Calculated properties

With HSE06 hybrid DFT, we obtain for CdS₂Zn (Pmn2₁, orthorhombic) a formation enthalpy of -0.86 eV atom⁻¹.
Calculations on indium tantalate (InTaO₄) (C2/m, monoclinic) with r2SCAN+D3(BJ) yield a formation enthalpy of -2.58 eV atom⁻¹.